DFT results

We ran r²SCAN on K2LaIn3B4SbN4 (P3m1) and found that its volume is 24.2 Å³ per atom.

When orthorhombic CaLaPd2 (Pmc21, #26) is calculated with r²SCAN, the volume is 24.4 Å³ per atom.